Computed values

Task: estimate the HISS result for an O vacancy with added 2 F near the interface of SiO2 on Si0.75Ge0.25(001) strained to Si (depth in a-SiO2 = 1.8 Å, relative to interface 1) (remark: one site in one model; its depth differs with its charge; not checked against measurements).
Answer: defect passivation energy with a reservoir of F2 molecules and a mid-gap Fermi level in Si0.75Ge0.25 (negative for an exothermic reaction) -9.53 eV and passivation reaction energy (negative if exothermic) from 2 HF, releasing H2 (Fermi level at mid-gap of Si0.75Ge0.25) -3.45 eV

Q: What does r²SCAN give for an N vacancy with added F near the interface of Si3N4 on the polar faces of Al0.25Ga0.75N (3.9 Å into the Al0.25Ga0.75N from interface 1, the metal face, (0001), of Al0.25Ga0.75N against Si3N4) (remark: one site in one model; not checked against measurements)?
A: The defect passivation energy with a reservoir of F2 molecules and a mid-gap Fermi level in Al0.25Ga0.75N (negative for an exothermic reaction) is -4.20 eV and the passivation energy using HF, liberating 1/2 H2, negative when exothermic, with EF at gap centre of Al0.25Ga0.75N is -1.38 eV.

Task: estimate the HISS result for an N vacancy with added F near the interface of h-BN on monolayer WSe2 (1.9 Å into the h-BN from interface 1) (remark: one site in one model; includes a wider rearrangement of the stack; its depth differs with its charge; not checked against measurements).
Answer: passivation reaction energy (negative if exothermic) exchanging atoms with F2 molecules at a Fermi level at mid-gap of monolayer WSe2 -4.55 eV and passivation reaction energy (negative if exothermic) from HF, releasing 1/2 H2 (Fermi level at mid-gap of monolayer WSe2) -1.51 eV

Task: estimate the HISS result for the oxygen vacancy with an added fluorine atom near the interface of monoclinic HfO2(001) deposited on amorphous SiO2 (at a depth of 2.5 Å in monoclinic HfO2 from interface 1) (remark: one site in one model; not checked against measurements).
Answer: passivation reaction energy (negative if exothermic) exchanging atoms with F2 molecules (Fermi level at mid-gap of monoclinic HfO2) -5.30 eV and passivation reaction energy (negative if exothermic) from HF, releasing 1/2 H2 (Fermi level at mid-gap of monoclinic HfO2) -2.26 eV

Task: estimate the HSE06 result for Al substituting for In, with F added, near the a-HfO2/a-In2O3 interface (depth in a-In2O3 = 6.7 Å, relative to interface 1) (remark: one site in one model; includes a wider rearrangement of the stack; not checked against measurements).
Answer: ΔE of the passivation reaction with F2 molecules as reference, EF = midgap of a-In2O3 (ΔE < 0 exothermic) -2.93 eV and reaction energy of passivation by HF with release of 1/2 H2, Fermi level at midgap of amorphous In2O3 (negative = exothermic) -0.02 eV

Task: estimate the HSE06 result for the F-decorated V_N near the interface between Si3N4 and the polar GaN surfaces (1.4 Å into amorphous Si3N4 from interface 2 (N face, (000-1), of GaN)) (remark: one site in one model; not checked against measurements).
Answer: defect passivation energy with a reservoir of F2 molecules and a mid-gap Fermi level in GaN (negative for an exothermic reaction) -3.79 eV and passivation energy using HF, liberating 1/2 H2, negative when exothermic, with EF at gap centre of GaN -0.89 eV

Q: What does r²SCAN give for near-interfacial V_O defect with one F atom added, a-ZrO2 on a-Al2O3 (depth in a-ZrO2 = 0.6 Å, relative to interface 1) (remark: one site in one model; a lower structure may be missing; not checked against measurements)?
A: The ΔE of the passivation reaction with F2 molecules as reference, EF = midgap of a-ZrO2 (ΔE < 0 exothermic) is -4.41 eV and the reaction energy of passivation by HF with release of 1/2 H2, Fermi level at midgap of amorphous ZrO2 (negative = exothermic) is -1.59 eV.